Computed values

ZrMoSi2 (P21/m)
functional: PET-OMat-S (machine-learned potential)
remark: doubtful: it relaxed to a cell whose proportions differ from the given one's by over 8%
formation energy: -0.56 eV/atom

CuAu-ordered silver indium selenide (No. 115)
functional: DFT-HSE06
formation energy: -0.54 eV/atom
experiment: AgInSe2 (I-42d): formation enthalpy = -241.8 kJ/mol

Ag2 Al3 Ti1 (No. 6)
functional: DFT-PBEsol
formation energy: -0.19 eV/atom

FeB-type hafnium monosilicide
functional: DFT-r2SCAN
formation energy: -0.86 eV/atom
experiment: formation enthalpy = -142 kJ/mol (298 K)